{"formula": "FeNiBAs", "sg": "Pm, #6", "case": "under 6 GPa pressure", "xc": "RPBE", "density of states within about 0.2 eV of the Fermi level [states/eV per atom]": 0.530, "spin polarisation near the Fermi level [%]": -26.88, "largest spin moment on one atom [μB]": 0.959}
{"formula": "MoReS3Se", "sg": "P3m1, #156", "case": "+3% biaxial strain parallel to (0001), zero out-of-plane strain", "xc": "PBE+D3(BJ)", "density of states within about 0.2 eV of the Fermi level [states/eV per atom]": 0.589, "energy relative to the unstrained cell [meV/atom]": 18.27, "mean in-plane stress, positive in tension [GPa]": 5.023}
{"formula": "simple cubic bismuth", "sg": "Pm-3m, #221", "xc": "LDA", "density of states within about 0.2 eV of the Fermi level [states/eV per atom]": 0.518, "mean Fermi velocity [10⁵ m/s]": 17.63}
{"formula": "Ni5Zn2Al3", "sg": "P4/mmm, #123", "case": "+1% equibiaxial strain in (100)", "xc": "rev-vdW-DF2", "density of states within about 0.2 eV of the Fermi level [states/eV per atom]": 0.493}
{"formula": "IrPb", "sg": "P6/mmm, #191", "xc": "PBEsol", "density of states within about 0.2 eV of the Fermi level [states/eV per atom]": 0.377}
{"formula": "CoAg2Cu", "sg": "P2/m, #10", "case": "with the lattice vectors of CoNi2Cu", "xc": "PBEsol", "density of states within about 0.2 eV of the Fermi level [states/eV per atom]": 0.582, "mean Fermi velocity [10⁵ m/s]": 4.272, "spin polarisation near the Fermi level [%]": -46.43, "largest spin moment on one atom [μB]": 1.141, "Drude plasma energy (mean over directions) [eV]": 6.571, "resistivity times mean free path, ρλ (mean over directions) [10⁻¹⁶ Ω m²]": 7.968}
{"formula": "Mn3CuAs2", "sg": "P4mm, #99", "xc": "LDA", "density of states within about 0.2 eV of the Fermi level [states/eV per atom]": 0.675, "spin polarisation near the Fermi level [%]": -28.84, "largest spin moment on one atom [μB]": 3.392}
{"formula": "ordered Si1.5Ge0.5C", "sg": "Imm2, #44", "xc": "r2SCAN", "density of states within about 0.2 eV of the Fermi level [states/eV per atom]": 0.121}